vanadium on Mo's site in free-standing monolayer MoS2 (2H) under 2% biaxial tension | HSE06 (remark: such sites, shapes and spins missed their lab check) | shortest V–S bond length, charge state -1 2.35 Å | Bader net charge on vanadium in charge state -1 1.49 e